KMgCuSe2 in P2/c, #13 was studied in HSE06 (remark: doubtful: it includes the strain energy of another functional's geometry), where its ΔEf equals -1.1 eV per atom.
Within HSE06, ZnAl2Te4 in P-42m, #111 (remark: doubtful: it includes the strain energy of another functional's geometry) is found to have a ΔEf of -0.6 eV per atom.
Within rSCAN, La2NiPd in P4/mmm, #123 (remark: doubtful: it includes the strain energy of another functional's geometry) is found to have a ΔEf of -0.5 eV per atom.
SrAg2Se2 in P-3m1, #164 was studied in optB88-vdW, where its ΔEf equals -0.9 eV per atom.
HfZrTiN3 in P-3m1, #164 was studied in LDA (remark: doubtful: it includes the strain energy of another functional's geometry), where its ΔEf equals -2.1 eV per atom.
ordered PtAl0.25Ga0.75 in Im-3m, #229 was studied in rSCAN (remark: doubtful: it includes the strain energy of another functional's geometry), where its ΔEf equals -0.6 eV per atom.
Tl2MnSnSe4 in I-42m, #121 was studied in MACE-MPA-0 (machine-learned potential), where its ΔEf equals -0.4 eV per atom.
Within r²SCAN, ZrTaAlC in P-6m2 is found to have a ΔEf of -0.7 eV per atom.
SrCaCdGa in F-43m was studied in SevenNet-0 (machine-learned potential), where its ΔEf equals -0.4 eV per atom.
CuGaO2 in I-42d was studied in LDA (remark: doubtful: it includes the strain energy of another functional's geometry), where its ΔEf equals -1.4 eV per atom.
In3N2P in I-4m2, #119 was studied in vdW-DF-cx, where its ΔEf equals 0.0 eV per atom.
Within r²SCAN, In3GaAl2As6 in P3m1, #156 is found to have a ΔEf of -0.4 eV per atom.